Relaxed structures from a DFT study of these cases:
- C on Si's site with added F near the interface of SiO2 on the polar faces of 4H-SiC
- C on Si's site near the interface of SiO2 on the polar faces of 4H-SiC

They can include metastable forms and reference structures, such as a clean host or a free molecule. Learned potentials proposed many of the starting structures, and made any amorphous part.

A periodic cell (C92FH8O63Si119, net moment 1 μB), relaxed in r2SCAN:
283
Lattice="11.0972 0 0 -0.4268 11.089 0 -0.8096 0.6209 25.9901" pbc="T T T"
C 4.034 4.589 0.496
C 4.909 1.587 0.64
C 3.16 7.58 0.642
C 7.948 0.988 0.735
C 0.956 5.256 0.731
C 6.143 6.815 0.701
C 8.263 8.978 0.702
C 10.837 0.056 0.76
C 1.864 2.33 0.755
C 10.004 2.997 0.772
C 7.015 3.836 0.757
C 9.169 6.017 0.807
C 0.171 8.239 0.815
C 5.294 9.767 0.793
C 2.302 10.509 0.764
Si 3.601 2.85 1.225
Si 2.734 5.809 1.177
Si 6.577 2.121 1.33
Si 5.712 5.076 1.272
Si 4.872 8.037 1.349
Si 7.022 10.263 1.287
Si 1.442 0.61 1.381
Si 0.588 3.531 1.381
Si 8.725 4.261 1.366
Si -0.243 6.537 1.443
Si 7.841 7.272 1.35
Si 1.883 8.768 1.359
Si 9.969 9.447 1.386
Si 4.018 10.993 1.363
Si 9.622 1.311 1.486
C 2.725 5.801 3.134
C 6.57 2.088 3.215
C 3.59 2.847 3.152
C 8.72 4.292 3.232
C 5.688 5.051 3.158
C 7.866 7.256 3.232
C 4.879 8.022 3.239
C 7.024 10.243 3.218
C 4.018 10.982 3.244
C 1.449 0.618 3.263
C 9.591 1.331 3.319
C 0.597 3.565 3.261
C -0.244 6.525 3.299
C 1.892 8.754 3.252
C 9.984 9.465 3.274
Si 5.282 3.327 3.817
Si 2.319 4.082 3.82
Si 7.4 5.518 3.791
Si 4.427 6.291 3.821
Si 6.156 0.367 3.861
Si 3.166 1.127 3.854
Si 0.193 1.853 3.918
Si 8.275 2.566 3.856
Si 10.418 4.8 3.891
Si 1.468 7.024 3.878
Si 9.56 7.748 3.912
Si 6.603 8.491 3.891
Si 3.601 9.252 3.882
Si 0.604 9.977 3.893
Si 8.716 10.701 3.907
C 7.376 5.457 5.631
C 8.263 2.546 5.725
C 5.271 3.311 5.714
C 2.317 4.095 5.733
C 4.43 6.297 5.722
C 6.158 0.347 5.753
C 3.166 1.125 5.758
C 0.184 1.872 5.796
C 10.394 4.815 5.778
C 1.454 7.032 5.792
C 9.572 7.756 5.813
C 6.654 8.443 5.836
C 3.615 9.246 5.778
C 0.609 9.99 5.792
C 8.723 10.72 5.791
Si 8.658 4.271 6.292
Si 5.678 5.036 6.323
Si 1.464 0.643 6.404
Si 9.56 1.373 6.38
Si 6.552 2.083 6.357
Si 3.578 2.851 6.38
Si 0.61 3.615 6.38
Si 2.741 5.815 6.391
Si -0.263 6.538 6.449
Si 7.952 7.026 6.42
Si 4.913 8.005 6.401
Si 1.904 8.763 6.41
Si 9.993 9.503 6.417
Si 7.027 10.231 6.423
Si 4.025 10.978 6.394
C 8.513 4.425 8.125
C 6.508 2.136 8.241
C 5.613 5.037 8.203
C 8.264 6.032 8.223
C 1.478 0.697 8.294
C 9.549 1.488 8.255
C 3.564 2.874 8.282
C 0.608 3.681 8.258
C 2.727 5.858 8.288
C 4.989 8.005 8.29
C 1.929 8.803 8.299
C 10.032 9.617 8.307
C 7.009 10.448 8.314
C 4.029 11.001 8.292
C -0.304 6.628 8.372
F 7.644 8.153 8.407
Si 9.974 3.24 8.819
Si 6.886 3.839 8.8
Si -0.226 0.279 8.916
Si 7.837 1.043 8.919
Si 4.843 1.646 8.937
Si 1.874 2.432 8.927
Si 3.972 4.599 8.913
Si 1.028 5.392 8.943
Si 6.3 6.62 8.881
Si 3.239 7.565 8.925
Si 0.21 8.355 8.944
Si 5.34 9.789 8.932
Si 2.332 10.537 8.926
C 9.422 6.476 9.046
Si 8.367 9.444 9.044
C 9.268 6.237 10.537
C 10.052 3.172 10.683
C 6.987 3.899 10.655
C -0.228 0.264 10.81
C 7.88 1 10.832
C 1.909 2.462 10.834
C 4.049 4.647 10.824
C 1.079 5.393 10.844
C 6.23 6.854 10.765
C 3.223 7.606 10.832
C 0.225 8.373 10.825
C 5.335 9.825 10.839
C 2.341 10.575 10.815
C 4.883 1.691 10.868
C 8.332 9.165 10.85
Si 8.745 4.458 11.018
Si 1.489 0.734 11.425
Si 9.591 1.509 11.447
Si 6.606 2.23 11.448
Si 5.79 5.132 11.386
Si -0.207 6.632 11.415
Si 7.937 7.371 11.35
Si 1.932 8.852 11.437
Si 10.057 9.628 11.444
Si 3.607 2.946 11.505
Si 0.606 3.678 11.456
Si 2.789 5.886 11.469
Si 4.941 8.092 11.451
Si 7.024 10.367 11.478
Si 4.037 11.043 11.489
C 8.754 4.455 12.76
C 1.493 0.738 13.283
C 5.829 5.14 13.268
C -0.262 6.603 13.308
C 7.934 7.348 13.257
C 1.906 8.854 13.312
C 10.043 9.636 13.3
C 9.595 1.531 13.429
C 6.63 2.248 13.378
C 0.572 3.686 13.411
C 2.803 5.914 13.376
C 4.948 8.104 13.403
C 7.034 10.356 13.354
C 4.037 11.037 13.413
C 3.595 2.976 13.471
Si 8.367 2.972 13.833
Si 10.205 4.865 13.827
Si 7.651 5.518 13.77
Si 4.575 6.355 13.933
Si 1.446 7.132 13.914
Si 9.62 7.884 13.857
Si 0.647 10.106 13.912
Si 6.181 0.5 13.977
Si 3.179 1.205 13.98
Si 0.237 1.938 14.005
Si 5.361 3.475 13.968
Si 6.685 8.59 13.958
Si 3.586 9.268 14.043
Si 8.744 10.855 13.952
Si 2.257 4.251 14.05
C 8.726 4.477 15.102
H 1.273 7.203 15.359
O 9.554 8.006 15.488
O 6.056 0.509 15.591
O 2.971 1.092 15.614
O 5.527 3.678 15.601
O 4.812 6.216 15.563
O 7.011 8.612 15.592
O 0.7 10.268 15.558
O 8.745 10.584 15.585
O 0.437 1.713 15.668
O 1.996 4.527 15.668
O 3.358 8.984 15.66
Si 8.501 9.066 16.142
Si 1.546 0.606 16.244
H 8.703 4.496 16.188
Si 5.197 4.963 16.532
H 10.397 1.781 17.113
Si 2.405 5.175 17.106
O 2.45 6.791 17.104
Si 3.091 8.287 17.119
Si 6.226 0.79 17.157
O 7.448 1.828 17.33
O 3.888 4.613 17.413
O 6.284 5.325 17.666
O 8.766 9 17.709
O 1.654 0.464 17.846
O 4.888 1.479 17.773
O 4.55 8.21 17.798
O 6.095 10.435 17.848
O 10.011 1.55 17.97
O 2.099 9.152 18.064
O 1.504 4.617 18.33
Si 8.605 2.182 18.402
O 8.729 3.804 18.526
Si 5.591 9.105 18.634
O 8.958 6.513 18.698
Si 8.4 8.02 18.939
Si 1.484 10.364 18.949
O 6.788 8.1 19.043
Si 4.559 2.252 19.164
O 2.994 2.635 19.279
Si 5.888 5.079 19.262
O 5.492 3.523 19.419
Si 8.708 5.111 19.488
Si 1.88 3.733 19.652
H 4.837 5.974 19.735
O 0.076 10.042 19.667
O 8.152 1.473 19.788
O 4.871 9.608 19.973
O 7.235 5.269 20.142
O 0.523 3.025 20.187
O 2.514 10.703 20.174
O 4.965 1.21 20.324
O 9.053 8.615 20.277
O 9.804 4.898 20.649
Si 4.065 10.802 20.679
Si -1 9.713 20.829
O 2.432 4.678 20.877
Si 8.667 1.184 21.289
Si -0.519 3.624 21.292
O 9.26 11.01 21.32
O 9.518 2.5 21.728
O 1.041 6.716 21.755
O -0.245 9.03 22.092
O 7.354 0.939 22.228
Si 1.645 5.266 22.174
O 4.521 10.677 22.228
O 0.41 4.23 22.496
Si 0.174 7.636 22.769
Si 5.627 11.517 23.082
O 9.954 6.775 23.205
O 2.525 5.527 23.506
O 5.222 1.559 23.852
O 8.835 4.418 24.098
O 1.114 7.899 24.069
O 4.042 3.661 24.209
O 9.766 1.979 24.308
O 5.071 5.939 24.319
O 3.917 8.126 24.274
O 6.657 8.207 24.28
O 2.393 10.073 24.348
O 8.698 10.323 24.331
O 6.154 10.62 24.305
O -0.01 11.174 24.337
O 2.603 1.529 24.361
Si 9.583 5.843 24.469
Si 3.654 5.145 24.605
Si 4.047 2.168 24.749
Si 5.306 7.467 24.824
Si 2.429 8.518 24.782
Si 7.301 9.629 24.838
Si 1.488 11.267 24.911
Si 9.623 11.571 24.886
Si 8.799 3.071 25.037
O 7.453 2.075 25.322
O -0.104 5.63 25.288
O 8.539 6.729 25.349
H 0.965 2.96 25.65
H 6.236 4.441 25.653
H -0.654 8.816 25.71
H 4.459 10.396 25.69

A periodic cell (C92FH8O63Si119, charge -1), relaxed in r2SCAN:
283
Lattice="11.0972 0 0 -0.4268 11.089 0 -0.8096 0.6209 25.9901" pbc="T T T"
C 4.06 4.63 0.496
C 4.932 1.631 0.647
C 3.167 7.623 0.623
C 7.956 1.037 0.743
C 1.884 2.386 0.744
C 0.968 5.3 0.717
C 6.148 6.859 0.69
C 8.27 9.026 0.698
C 10.845 0.113 0.759
C 10.009 3.05 0.781
C 7.029 3.885 0.776
C 9.176 6.064 0.804
C 0.178 8.289 0.796
C 5.3 9.812 0.785
C 2.315 10.559 0.754
Si 3.623 2.895 1.233
Si 2.752 5.847 1.164
Si 5.734 5.126 1.295
Si 7.843 7.316 1.344
Si 4.873 8.081 1.339
Si 1.891 8.816 1.346
Si 7.028 10.315 1.282
Si 1.457 0.667 1.37
Si 6.595 2.172 1.358
Si 0.603 3.579 1.381
Si 8.733 4.316 1.391
Si -0.232 6.583 1.428
Si 9.979 9.5 1.379
Si 4.03 11.039 1.367
Si 9.628 1.366 1.501
C 2.753 5.832 3.101
C 1.467 0.678 3.238
C 6.595 2.149 3.244
C 3.619 2.894 3.158
C 5.723 5.106 3.193
C 7.86 7.311 3.212
C 4.876 8.067 3.221
C 1.903 8.801 3.227
C 7.029 10.305 3.201
C 4.032 11.032 3.243
C 9.596 1.393 3.335
C 0.615 3.61 3.255
C 8.73 4.357 3.259
C -0.23 6.569 3.274
C 9.993 9.523 3.252
Si 5.305 3.383 3.847
Si 2.338 4.122 3.819
Si 4.442 6.335 3.826
Si 1.497 7.053 3.841
Si 6.168 0.425 3.872
Si 3.181 1.176 3.857
Si 0.209 1.897 3.921
Si 8.298 2.643 3.909
Si 10.439 4.845 3.893
Si 7.433 5.593 3.856
Si 9.56 7.798 3.873
Si 6.593 8.558 3.854
Si 3.603 9.301 3.875
Si 0.619 10.039 3.871
Si 8.722 10.753 3.908
C 5.308 3.377 5.747
C 2.342 4.11 5.732
C 7.429 5.587 5.746
C 4.455 6.334 5.731
C 1.523 7.012 5.697
C 9.512 7.795 5.716
C 0.633 10.086 5.732
C 6.17 0.417 5.764
C 3.188 1.173 5.76
C 0.197 1.906 5.795
C 8.295 2.656 5.799
C 10.431 4.838 5.763
C 6.594 8.548 5.768
C 3.616 9.3 5.765
C 8.711 10.773 5.783
Si 1.48 0.678 6.4
Si 9.575 1.409 6.396
Si 6.587 2.142 6.387
Si 3.61 2.887 6.388
Si 0.631 3.633 6.382
Si 8.73 4.399 6.41
Si 5.723 5.106 6.364
Si 2.756 5.832 6.374
Si -0.27 6.57 6.408
Si 7.877 7.294 6.396
Si 4.884 8.059 6.382
Si 1.904 8.787 6.404
Si 10.001 9.54 6.404
Si 7.016 10.271 6.407
Si 4.035 11.022 6.397
F 0.218 8.235 7.09
C 5.701 5.112 8.249
C 1.476 0.67 8.301
C 9.562 1.444 8.269
C 6.598 2.149 8.27
C 3.607 2.89 8.291
C 0.642 3.62 8.262
C 8.751 4.537 8.32
C 2.705 5.857 8.286
C 8.001 7.197 8.315
C 4.926 8.047 8.279
C 9.954 9.613 8.339
C 7.013 10.258 8.299
C 4.044 11.036 8.297
C -0.467 6.459 8.377
C 1.985 8.815 8.361
Si -0.255 0.215 8.93
Si 7.877 0.918 8.921
Si 4.889 1.667 8.943
Si 1.903 2.397 8.928
Si 10.03 3.165 8.864
Si 6.997 3.9 8.851
Si 3.999 4.619 8.921
Si 0.972 5.339 8.934
C 9.149 6.092 8.867
Si 6.21 6.806 8.9
Si 3.208 7.567 8.941
Si 0.148 8.292 8.924
Si 8.31 9.019 8.929
Si 5.308 9.781 8.927
Si 2.343 10.531 8.942
C 9.137 6.1 10.494
C 10.047 3.1 10.725
C 6.968 3.85 10.7
C 7.873 0.925 10.835
C 1.9 2.415 10.843
C 4.026 4.612 10.834
C 1.046 5.339 10.84
C 6.153 6.826 10.796
C 3.19 7.563 10.849
C 0.18 8.307 10.821
C 8.287 9.046 10.82
C 5.301 9.785 10.838
C 2.321 10.539 10.833
C -0.672 11.29 10.825
C 4.874 1.654 10.877
Si 8.723 4.37 11.065
Si -0.284 6.562 11.348
Si 7.881 7.287 11.347
Si 1.466 0.685 11.431
Si 5.758 5.094 11.399
Si 1.886 8.803 11.428
Si 10.007 9.552 11.411
Si 7.014 10.28 11.448
Si 9.582 1.434 11.461
Si 6.597 2.167 11.453
Si 3.593 2.905 11.505
Si 0.596 3.626 11.47
Si 2.754 5.844 11.469
Si 4.894 8.059 11.472
Si 4.015 11.003 11.491
C 8.734 4.375 12.8
C 1.468 0.686 13.292
C 5.803 5.086 13.284
C -0.309 6.539 13.27
C 7.901 7.271 13.263
C 1.871 8.802 13.312
C 10.007 9.573 13.285
C 7.014 10.286 13.341
C 9.573 1.466 13.447
C 6.613 2.185 13.39
C 0.555 3.632 13.429
C 2.772 5.861 13.38
C 4.913 8.058 13.42
C 4.014 10.987 13.418
C 3.576 2.925 13.476
Si 10.185 4.808 13.843
Si 7.628 5.451 13.791
Si 9.587 7.821 13.839
Si 8.349 2.902 13.863
Si 4.543 6.304 13.936
Si 1.398 7.074 13.888
Si 0.61 10.05 13.903
Si 8.719 10.789 13.944
Si 6.164 0.434 13.971
Si 3.157 1.153 13.978
Si 0.215 1.883 14.012
Si 5.34 3.418 13.972
Si 6.66 8.527 13.955
Si 3.55 9.22 14.043
Si 2.239 4.198 14.055
C 8.707 4.417 15.133
H 1.206 7.129 15.336
O 9.534 7.943 15.478
O 6.053 0.439 15.591
O 2.954 1.037 15.615
O 5.501 3.625 15.611
O 4.781 6.168 15.571
O 6.989 8.55 15.594
O 0.667 10.216 15.556
O 8.721 10.523 15.581
O 0.418 1.664 15.68
O 1.995 4.468 15.681
O 3.324 8.949 15.667
Si 8.484 9.004 16.129
Si 1.527 0.551 16.236
H 8.684 4.447 16.219
Si 5.18 4.917 16.531
Si 6.214 0.746 17.15
H 10.393 1.736 17.099
Si 2.395 5.133 17.108
O 2.429 6.75 17.099
Si 3.071 8.245 17.117
O 7.436 1.787 17.326
O 3.879 4.58 17.434
O 6.275 5.282 17.662
O 8.75 8.952 17.7
O 4.876 1.448 17.757
O 4.532 8.172 17.799
O 1.223 11.508 17.84
O 6.074 10.402 17.869
O 10.005 1.521 17.96
O 2.085 9.102 18.079
O 1.497 4.585 18.341
Si 8.598 2.151 18.388
O 8.723 3.772 18.52
Si 5.572 9.063 18.639
O 8.947 6.48 18.701
Si 8.386 7.986 18.937
Si 1.475 10.326 18.947
O 6.774 8.063 19.049
Si 4.553 2.213 19.153
O 2.991 2.602 19.288
Si 5.881 5.037 19.256
O 5.489 3.48 19.418
Si 8.7 5.075 19.485
Si 1.88 3.704 19.661
H 4.832 5.93 19.736
O 0.059 10.019 19.655
O 8.148 1.453 19.78
O 4.85 9.554 19.986
O 7.226 5.228 20.14
O 0.525 2.995 20.201
O 2.502 10.667 20.178
O 4.964 1.163 20.303
O 9.042 8.588 20.272
O 9.8 4.868 20.644
Si 4.055 10.763 20.68
Si 10.085 9.692 20.819
O 2.432 4.652 20.886
Si 8.66 1.166 21.281
Si -0.52 3.602 21.297
O 9.244 10.985 21.309
O 9.517 2.475 21.725
O 1.047 6.699 21.754
O -0.238 9.023 22.075
O 7.342 0.933 22.211
Si 1.648 5.25 22.183
O 4.517 10.663 22.229
O 0.406 4.218 22.498
Si 0.188 7.635 22.762
Si 5.617 11.523 23.075
O 9.958 6.791 23.196
O 2.529 5.512 23.511
O 5.214 1.571 23.83
O 1.137 7.915 24.047
O 8.828 4.453 24.093
O 4.104 3.697 24.216
O 9.756 2.03 24.311
O 5.077 5.99 24.301
O 3.928 8.179 24.259
O 6.668 8.25 24.275
O 2.378 10.113 24.326
O 8.703 10.376 24.329
O 6.157 10.654 24.308
O -0.005 11.242 24.331
O 2.621 1.58 24.364
Si 9.582 5.872 24.469
Si 3.679 5.173 24.611
Si 4.072 2.204 24.757
Si 5.313 7.512 24.819
Si 2.437 8.56 24.77
Si 7.312 9.671 24.841
Si 1.495 11.318 24.907
Si 9.627 11.626 24.891
Si 8.792 3.119 25.05
O 7.44 2.136 25.329
O -0.099 5.664 25.274
O 8.534 6.757 25.342
H 0.996 3.029 25.64
H 6.25 4.489 25.672
H -0.65 8.869 25.691
H 4.46 10.444 25.683

A periodic cell (C92FH8O63Si119, net moment 1 μB), relaxed in r2SCAN:
283
Lattice="11.0972 0 0 -0.4268 11.089 0 -0.8096 0.6209 25.9901" pbc="T T T"
C 4.06 4.629 0.492
C 4.93 1.631 0.644
C 3.168 7.622 0.619
C 7.956 1.037 0.737
C 1.884 2.385 0.742
C 0.966 5.298 0.71
C 6.148 6.858 0.687
C 8.27 9.025 0.695
C 2.315 10.558 0.75
C 10.845 0.112 0.755
C 10.008 3.049 0.777
C 7.027 3.885 0.772
C 9.177 6.063 0.798
C 0.179 8.289 0.793
C 5.299 9.812 0.782
Si 3.623 2.896 1.226
Si 2.753 5.847 1.155
Si 5.732 5.126 1.287
Si 7.842 7.317 1.336
Si 4.873 8.081 1.331
Si 1.892 8.816 1.337
Si 7.028 10.315 1.273
Si 1.456 0.665 1.363
Si 6.593 2.172 1.35
Si 0.601 3.578 1.373
Si 8.732 4.315 1.382
Si -0.232 6.584 1.421
Si 9.978 9.5 1.371
Si 4.029 11.039 1.359
Si 9.628 1.365 1.494
C 2.753 5.831 3.098
C 1.467 0.677 3.237
C 6.594 2.148 3.241
C 3.618 2.894 3.155
C 5.723 5.105 3.189
C 7.86 7.31 3.208
C 4.877 8.066 3.218
C 1.903 8.8 3.224
C 9.994 9.523 3.249
C 7.029 10.304 3.197
C 4.033 11.032 3.24
C 9.596 1.392 3.331
C 0.615 3.608 3.252
C 8.73 4.356 3.255
C -0.23 6.568 3.27
Si 5.304 3.383 3.841
Si 2.337 4.122 3.812
Si 7.432 5.593 3.849
Si 4.441 6.335 3.819
Si 1.497 7.055 3.834
Si 6.592 8.559 3.847
Si 6.168 0.425 3.866
Si 3.18 1.176 3.851
Si 0.208 1.896 3.915
Si 8.297 2.643 3.902
Si 10.438 4.844 3.885
Si 9.559 7.799 3.866
Si 3.603 9.302 3.869
Si 0.619 10.038 3.865
Si 8.721 10.753 3.9
C 5.309 3.375 5.744
C 2.343 4.11 5.729
C 7.429 5.586 5.743
C 4.454 6.334 5.729
C 1.522 7.012 5.694
C 9.514 7.797 5.713
C 0.63 10.082 5.732
C 6.172 0.416 5.762
C 3.189 1.172 5.758
C 0.198 1.903 5.792
C 8.296 2.655 5.797
C 10.431 4.837 5.758
C 6.595 8.547 5.764
C 3.617 9.3 5.762
C 8.712 10.771 5.779
Si 1.485 0.675 6.399
Si 9.577 1.407 6.393
Si 6.589 2.139 6.385
Si 3.612 2.885 6.387
Si 0.634 3.63 6.378
Si 8.732 4.396 6.406
Si 5.725 5.102 6.363
Si 2.759 5.829 6.373
Si -0.268 6.563 6.404
Si 7.879 7.29 6.395
Si 4.887 8.056 6.381
Si 1.91 8.784 6.404
Si 10.001 9.539 6.399
Si 7.018 10.269 6.405
Si 4.038 11.021 6.396
F 0.223 8.222 7.1
C 5.702 5.113 8.248
C 1.477 0.673 8.3
C 9.562 1.441 8.267
C 6.598 2.15 8.269
C 3.607 2.891 8.29
C 0.64 3.624 8.26
C 8.75 4.535 8.318
C 2.707 5.859 8.284
C 7.996 7.199 8.313
C 4.925 8.048 8.278
C 9.953 9.611 8.332
C 7.014 10.259 8.297
C 4.047 11.038 8.296
C -0.476 6.455 8.374
C 1.987 8.819 8.361
Si -0.25 0.213 8.934
Si 7.878 0.915 8.925
Si 4.891 1.667 8.948
Si 1.907 2.398 8.934
Si 10.032 3.16 8.868
Si 6.997 3.898 8.854
Si 4.003 4.618 8.926
Si 0.985 5.338 8.938
C 9.161 6.08 8.875
Si 6.21 6.803 8.904
Si 3.212 7.567 8.947
Si 0.156 8.293 8.929
Si 8.312 9.015 8.932
Si 5.311 9.779 8.932
Si 2.349 10.533 8.948
C 9.139 6.099 10.494
C 10.048 3.099 10.726
C 6.965 3.849 10.701
C 7.873 0.925 10.836
C 1.9 2.417 10.843
C 4.025 4.614 10.834
C 1.047 5.341 10.838
C 6.153 6.827 10.796
C 3.191 7.565 10.849
C 0.182 8.308 10.819
C 8.288 9.045 10.819
C 5.301 9.786 10.838
C 2.322 10.541 10.834
C -0.672 11.291 10.824
C 4.873 1.656 10.878
Si 8.718 4.37 11.072
Si 1.465 0.687 11.437
Si 5.757 5.096 11.406
Si -0.287 6.564 11.357
Si 7.879 7.288 11.354
Si 1.887 8.807 11.436
Si 10.004 9.555 11.418
Si 9.579 1.435 11.471
Si 6.595 2.168 11.462
Si 3.592 2.908 11.515
Si 0.594 3.628 11.478
Si 2.754 5.848 11.476
Si 4.894 8.062 11.481
Si 7.012 10.282 11.455
Si 4.015 11.006 11.499
C 8.735 4.375 12.803
C 1.469 0.688 13.293
C 5.804 5.087 13.285
C -0.309 6.54 13.272
C 7.902 7.271 13.264
C 1.871 8.804 13.314
C 10.008 9.573 13.286
C 7.014 10.287 13.342
C 9.574 1.466 13.447
C 6.613 2.186 13.393
C 0.555 3.634 13.428
C 2.772 5.863 13.381
C 4.914 8.059 13.422
C 4.015 10.988 13.42
C 3.576 2.927 13.479
Si 10.184 4.808 13.849
Si 7.627 5.451 13.798
Si 9.587 7.823 13.846
Si 8.348 2.903 13.871
Si 4.544 6.306 13.944
Si 1.398 7.076 13.895
Si 0.61 10.053 13.91
Si 6.164 0.435 13.98
Si 3.157 1.154 13.985
Si 0.216 1.884 14.018
Si 5.34 3.42 13.981
Si 6.66 8.528 13.962
Si 8.719 10.788 13.951
Si 2.238 4.2 14.063
Si 3.55 9.221 14.051
C 8.707 4.419 15.137
H 1.206 7.129 15.341
O 9.534 7.944 15.48
O 6.051 0.439 15.595
O 2.953 1.037 15.618
O 5.504 3.629 15.614
O 4.785 6.169 15.573
O 6.99 8.55 15.595
O 0.664 10.221 15.558
O 8.722 10.522 15.583
O 0.421 1.669 15.68
O 1.988 4.474 15.682
O 3.321 8.947 15.668
Si 8.483 9.004 16.139
Si 1.526 0.554 16.245
H 8.684 4.449 16.224
Si 5.179 4.92 16.54
H 10.393 1.747 17.111
Si 2.389 5.135 17.115
O 2.425 6.752 17.097
Si 3.07 8.245 17.125
Si 6.216 0.745 17.158
O 7.441 1.784 17.322
O 3.873 4.579 17.431
O 6.272 5.285 17.668
O 8.75 8.952 17.706
O 4.879 1.448 17.761
O 4.533 8.171 17.798
O 1.222 11.511 17.846
O 6.076 10.398 17.867
O 10.005 1.523 17.969
O 2.084 9.107 18.079
O 1.491 4.583 18.342
Si 8.596 2.152 18.393
O 8.718 3.774 18.517
Si 5.572 9.062 18.643
O 8.947 6.48 18.701
Si 8.385 7.984 18.945
Si 1.472 10.327 18.954
O 6.773 8.061 19.051
Si 4.552 2.213 19.158
O 2.99 2.602 19.285
Si 5.881 5.038 19.265
O 5.489 3.481 19.419
Si 8.701 5.075 19.487
Si 1.878 3.701 19.663
H 4.831 5.932 19.742
O 0.055 10.017 19.653
O 8.141 1.454 19.782
O 4.846 9.555 19.985
O 7.228 5.229 20.145
O 0.525 2.991 20.204
O 2.498 10.667 20.183
O 4.961 1.163 20.308
O 9.04 8.588 20.279
O 9.803 4.868 20.642
Si 4.052 10.762 20.682
Si 10.082 9.694 20.821
O 2.431 4.651 20.885
Si 8.658 1.168 21.282
Si -0.52 3.601 21.298
O 9.243 10.988 21.311
O 9.513 2.477 21.727
O 1.048 6.702 21.752
O -0.237 9.029 22.078
O 7.343 0.931 22.216
Si 1.646 5.251 22.178
O 4.516 10.659 22.231
O 0.404 4.221 22.5
Si 0.188 7.639 22.756
Si 5.617 11.52 23.072
O 9.958 6.794 23.192
O 2.527 5.514 23.51
O 5.216 1.569 23.832
O 1.134 7.915 24.048
O 8.824 4.455 24.092
O 4.106 3.698 24.216
O 9.757 2.03 24.31
O 5.08 5.987 24.301
O 3.929 8.178 24.257
O 6.672 8.246 24.273
O 2.382 10.114 24.325
O 8.704 10.374 24.327
O 6.155 10.652 24.311
O -0.005 11.239 24.328
O 2.618 1.583 24.363
Si 9.582 5.873 24.46
Si 3.679 5.174 24.602
Si 4.071 2.204 24.75
Si 5.314 7.511 24.81
Si 2.437 8.56 24.761
Si 7.312 9.669 24.833
Si 1.496 11.318 24.898
Si 9.627 11.625 24.882
Si 8.791 3.119 25.042
O 7.439 2.135 25.328
O -0.101 5.661 25.273
O 8.54 6.76 25.341
H 0.996 3.026 25.636
H 6.248 4.487 25.668
H -0.648 8.867 25.687
H 4.46 10.442 25.679
